Computed values

| formula | space group | system | functional | remark | result | experiment |
|---|---|---|---|---|---|---|
| Sb2Se3 | Pnma, orthorhombic | nanosheet, 2-layer | LDA | - | EA 4.6 eV | Sb2Se3 (Pnma): electron affinity = 4.15 eV |
| TaTiSi2 | Pmc21 | (010) surface, 5.0 Å film | PBEsol | - | D(E_F) 1.048 states/eV per atom | - |
| MnFeNi2 | I-4m2, tetragonal | - | MACE-MPA-0 (machine-learned potential) | - | elastic stiffness constant C44 115.5 GPa; Poisson's ratio from the Hill-averaged bulk and shear moduli 0.270; polycrystalline longitudinal elastic wave velocity v_l 5.807 km s⁻¹; polycrystalline transverse sound velocity 3.260 km s⁻¹; Debye temperature from elastic wave velocities 476.6 K | - |
| HfZr7C3N5 | Cm, monoclinic | - | r2SCAN | - | volume per atom 12 Å³ per atom | - |
| BaSrHf2O6 | Cmmm | neutral Sr interstitial, 30-atom cell, from the pure elements | BLYP | doubtful: it includes the strain energy of another functional's geometry | ΔE_f 7.6 eV | - |
| w-AlN | - | - | PBE | - | calculated band gap E_g 4.0 eV | band gap = 6.2 eV (adamantine, 300 K) |
| ZnGeNAs | P3m1 | neutral As-on-Ge antisite, 36-atom cell | PBE | - | mean outward displacement of first-shell atoms from the defect site 0.085 angstrom; greatest distance moved by any host atom 0.085 angstrom | - |
| C2Si | P3m1, trigonal | - | r2SCAN+rVV10 | - | volume per atom 9 Å³ per atom | - |
| ordered Ge1.5Si1.5N4 | R3, rhombohedral | oxygen dopant on a nitrogen site (O_N) (next to 2 Ge and 1 Si), 1 of 16 replaced | LAK | - | total magnetization of the cell 1 Bohr magnetons; largest local spin magnetic moment μ_spin 0.362 Bohr magnetons | - |
| ThOs2B2 | Fddd | Ba substituting for Th, 1 in 6 | PBEsol | - | average DOS within approximately ±0.4 eV of the Fermi level 0.336 states/eV per atom | - |
| ordered Mg0.5Cd0.25Zn0.25O | R3m, rhombohedral | (11-20) facet, 6.2 Å slab | PBE | - | calculated band gap E_g 1.2 eV | - |
| Al3B5As8 | Cm | - | r2SCAN | - | unit cell dimension a 12.71 angstrom; b-axis lattice constant 3.581 angstrom; unit-cell parameter c 12.22 angstrom; interaxial angle β in the conventional cell 91.45 degrees | - |
| CdCr2S4 | I4_1/amd, tetragonal | gallium dopant on a cadmium site (Ga_Cd), 1 of 4 replaced | PBE | doubtful: the moment doesn't fit the electron count, so bands are partly filled on this k-mesh | total magnetization of the cell 23.53 Bohr magnetons; largest local spin magnetic moment μ_spin 2.899 Bohr magnetons | - |
| ordered Si0.5Ge0.5 | P-3m1, trigonal | (11-20) facet, slab thickness 5.9 Å, H-passivated | HSEsol | - | EA 3.0 eV | - |
| CuAu-ordered GaP0.5As0.5 | - | silicon dopant on a phosphorus site (Si_P), +1% equibiaxial strain parallel to (001), Si doping level 25% | PBE | - | unit cell dimension a 4.017 angstrom; unit-cell parameter c 5.608 angstrom; ⟨d_NN⟩ (dopant site, 4-fold coordination) 2.409 angstrom; ΔV/V (per-atom volumes) 0.562 % | - |
| LuIn3Al4O12 | R3, rhombohedral | - | PBEsol | doubtful | hole eff. mass (directional harmonic avg.) 2.336 m0 | - |